Simulation summary

* bare W(110) slab, (tert-butylimido)tris(dimethylamido)tantalum adsorbed on a full inhibitor layer of aniline (bound by aniline → C6H6N* + ½ H2; 2.7 per nm²), 1.48 nm² supercell: r²SCAN+rVV10 (remark: not checked against measurements) molecular adsorption energy (negative if bound) -1.02 eV
* hydroxylated m-ZrO2(-111), bridging OH coverage 4.5 nm⁻², tris(acetylacetonato)ruthenium adsorbed, 1.33 nm² supercell: rev-vdW-DF2//r²SCAN+rVV10 (remark: not checked against measurements; a lower, reacted state exists) molecular adsorption energy (negative if bound) -1.08 eV
* Si(100)-(2×1) with H-Si-Si-H surface dimers (one H per dimer atom), bis(tert-butylimido)bis(dimethylamido)molybdenum adsorbed, 2.36 nm² supercell: rev-vdW-DF2//r²SCAN+rVV10 (remark: not checked against measurements) molecular adsorption energy (negative if bound) -0.63 eV
* amorphous HfO2 surface bearing 6.7 OH groups per nm², diethylzinc adsorbed on a full inhibitor layer of aniline (bound by aniline + OH* → C6H6N* + H2O; 4.2 per nm²), less one molecule per cell,, 1.19 nm² supercell: ωB97M-V//r²SCAN+rVV10 (remark: not checked against measurements; one patch of a glass that a learned potential made) molecular adsorption energy (negative if bound) -0.89 eV
* bare Ir(111), MoCl5 adsorbed on a full inhibitor layer of aniline (bound by aniline → aniline*; 1.3 per nm²), less one molecule per cell,, 1.59 nm² cell: optB88-vdW//r²SCAN+rVV10 (remark: not checked against measurements) molecular adsorption energy (negative if bound) -3.61 eV
* pristine (100) surface of TiN, tris(acetylacetonato)rhodium adsorbed, 1.78 nm² supercell: rev-vdW-DF2//r²SCAN+rVV10 (remark: not checked against measurements; crowded by its periodic images; the adsorbed molecule has a nearly broken bond) molecular adsorption energy (negative if bound) -3.64 eV
* amorphous Ta2O5 with 4.7 OH per nm², carrying the product of O-H* + Ru(acac)3 → O-Ru(acac)2* + Hacac, H2 adsorbed, 1.27 nm² cell: HSE06-D3(BJ)//r²SCAN+rVV10 (remark: not checked against measurements; a structure isn't fully relaxed; one patch of a glass that a learned potential made; the slab has a lower form) molecular adsorption energy (negative if bound) -0.74 eV
* a-Si3N4 with 4.3 NH2/nm² and 4.3 NH/nm², tricarbonyl(trimethylenemethane)ruthenium adsorbed on a full inhibitor layer of 1,2-ethanedithiol (bound by ethanedithiol + NH2* → C2H5S2* + NH3; 3.4 per nm²), less one molecule per cell,, 1.16 nm² supercell: r²SCAN+rVV10 (remark: not checked against measurements; one patch of a glass that a learned potential made; the reference layer relaxed to a lower form; the slab has a lower form) molecular adsorption energy (negative if bound) -0.77 eV
* chlorine-functionalized SiO2(101) in the α-cristobalite phase with 4.9 Cl per nm², methoxo(methyl)bis(methylcyclopentadienyl)hafnium adsorbed, 1.63 nm² supercell: ωB97M-V//r²SCAN+rVV10 (remark: not checked against measurements) molecular adsorption energy (negative if bound) -0.75 eV
* bare Ru(0001) slab, bis(hexafluoroacetylacetonato)copper adsorbed on a full inhibitor layer of aniline (bound by aniline → C6H6N* + ½ H2; 1.9 per nm²), less one molecule per cell,, 1.57 nm² supercell: r²SCAN+rVV10 (remark: not checked against measurements) molecular adsorption energy (negative if bound) -3.77 eV
* OH/4H-SiC(0001) (one OH on every first-layer Si), (1-ethyl-1,4-cyclohexadiene)(ethylbenzene)ruthenium adsorbed, 0.98 nm² supercell: rev-vdW-DF2//r²SCAN+rVV10 (remark: not checked against measurements; crowded by its periodic images; on the hexagonally stacked one of this polytype's two terraces) molecular adsorption energy (negative if bound) -0.77 eV
* bare Mo(110) slab, MoF6 adsorbed on a full inhibitor layer of butanal (bound by butanal → C4H7O* + ½ H2; 5.9 per nm²), less one molecule per cell,, 1.54 nm² supercell: rev-vdW-DF2//r²SCAN+rVV10 (remark: not checked against measurements; it binds more strongly between the inhibitors; the adsorbed precursor is ionized, so this holds only at about one per cell) molecular adsorption energy (negative if bound) -1.41 eV